Within DFT (r2SCAN), HfMn2P2 (I4/mmm) is found to have a heat of formation of -0.69 eV per atom.
Within hybrid DFT (HSE06), Cl substituting for O (site 3 of 5) in Pb2ScTaO6 (Pmm2) (8.33% Cl) (remark: doubtful) is found to have a total spin magnetic moment of the cell of 0.000 μ_B and a largest local spin magnetic moment μ$_{spin}$ of 0.000 μ_B.
The (0 1 0) facet of monoclinic Ga$_3$Co$_6$Fe (P2$_1$/m, No. 11) (thickness t = 8.0 Å) was studied in DFT (PBEsol), where its work function equals 4.89 eV.
The (11-20) surface of KScSe2 (R-3m) (5.9 Å film) was studied in hybrid DFT (HSE06), where its electron affinity χ equals 2.56 eV.
Within DFT (r2SCAN), tetragonal InZrTe (I4/mmm, No. 139) is found to have a calculated bandgap of 0.00 eV.
The (0 1 0) facet of orthorhombic TiSiGe (Fdd2, No. 43) (thickness t = 6.5 Å) was studied in DFT (r2SCAN), where its average nearest-neighbor distance equals 2.595 Å, its z$_{max}$ − z$_{min}$ of the slab's atomic positions equals 4.558 Å and its shortest interatomic distance d$_{min}$ equals 2.569 Å.
Within HSE06+D3(BJ), N substituting for S (N$_{S}$) (site 2 of 3) in trigonal SnTaS$_3$Se (P3m1, No. 156) (1 in every 12 substituted) is found to have a N(E) within ~0.4 eV of E$_F$ of 0.214 states/eV per atom.
Within WC, Ag4SbAs3Se4 (Pm) (remark: doubtful: it includes the strain energy of another functional's geometry) is found to have an E$_{mix}$ (ref. AgSbSe and AgAsSe, both Pnma) of -1.174 meV per atom.